Task: estimate the r²SCAN result for a neutral Vac_Ca center in takedaite (Ca₃(BO₃)₂).
Answer: change in net magnetic moment per vacancy 1.9 μB

Q: What does r²SCAN give for a neutral Vac_N center in Sr₃Be₄N₄Te (I4/mcm, No. 140)?
A: The change in net magnetic moment per vacancy is 0.00 μB.

Q: What does r²SCAN give for a neutral Vac_Zn center in Rb₂ZnHfO₄ (I4̄, No. 82)?
A: The change in net magnetic moment per vacancy is 0.00 μB.

Task: estimate the r²SCAN result for a neutral Vac_Ti center in TiPt₃ (P6₃/mmc, No. 194).
Answer: change in net magnetic moment per vacancy 0.00 μB